Computed values

RPBE//r2SCAN+rVV10 run on α-quartz SiO2(10-10) with a vicinal silanol density of 7.6 nm⁻², etch step (*O)SiF3 + HF(g) + NH3(g) → *OH + NH3(g) + SiF4(g) (HF breaking the last Si-O back bond, with NH3 as the proton's relay; once the site has reacted with 2 HF), 1.31 nm² surface cell (remark: r2SCAN+rVV10 missed its lab check on barriers; a higher saddle may lie on the way) finished: transition-state energy (relative to the separated reactants) = 0.62 eV, reverse barrier (from the adsorbed products) = 1.44 eV
r2SCAN on HSE06 geometries run on monoclinic HfO2 in P21/c, Se_O, charge +1, spin 1/2, on the O site with 3 Hf at a mean 2.08 Å, about C1 symmetry, nucleus: Hf with 6 O at 2.04 to 2.27 Å and 1 Se at 2.52 Å, 2.52 Å from the atom with the most spin (remark: this charge is never the stable one) finished: net spin on the atom (in its Voronoi cell) = 0.030 electrons